Q: What does r2SCAN+rVV10 give for orthorhombic Cu2 I4 O1 Zr1 in No. 71?
A: The magnetic moment is 0.00 μB per atom.

Task: estimate the vdW-DF3-opt2 result for Zr3CCl4 in P3m1.
Answer: magnetic moment 0.00 μB per atom